First-principles data

With SevenNet-0 (machine-learned potential), we obtain for calcium titanium tin oxide (Ca2Ti2SnO8) (space group #12) an E_f of -2.83 eV per atom.